Crystal & Method & Remark & Result \\
\hline
amorphous As23Sn12Te65 & r²SCAN with HSE06's shift & a learned potential made the glass; this method failed a lab check: Tauc gap, between like materials & calculated Tauc-plot optical bandgap 0.384 eV \\
amorphous Hf59Al36Zr5 oxide & r²SCAN with HSE06's shift & a learned potential made the glass & calculated Tauc-plot optical bandgap 5.402 eV; index of refraction (n) for 633 nm light 1.977 \\